orthorhombic Mo$_{4}$Pt$_{3}$Cu (No. 35) | PET-OMat-S (machine-learned potential) (remark: without LO-TO splitting) | top zone-centre optical mode 221 cm-1